According to PBEsol ΔSCF on r²SCAN+rVV10 geometries, a surface Co atom (bonded to 9 Co, and to 2 F of the adsorbate; 0.2 Å above the adsorbate-free surface's top heavy atom; one of 2 alike) beside the adsorbed product of the step MoF6 → MoF5* + F* on bare Co(0001) (coverage 1.19 per nm²) (remark: its lab check passed, but had no case like this; its calibration, in a metal, may not carry over; the product may have lower forms; about the mean of a spin-split line) has a Co 2p3/2 binding energy (referenced to the Fermi level, calibrated to one measured line) of 778.10 eV. At the PBEsol ΔSCF on r²SCAN+rVV10 geometries level, a surface Co atom (bonded to 7 Si, and to Al of the adsorbate; 0.6 Å below the adsorbate-free surface's top heavy atom) beside reacted AlMe2(OiPr) (split into C4H10AlO (on Co and Si) and CH3 (on Si)) on clean CoSi2(111) surface with Si–Co–Si trilayer termination (adsorbed at an areal density of 0.91/nm²) (remark: its lab check passed, but had no case like this; its calibration, in a metal, may not carry over; other products may be lower) shows a Co 2p3/2 binding energy (referenced to the Fermi level, calibrated to one measured line) of 778.57 eV.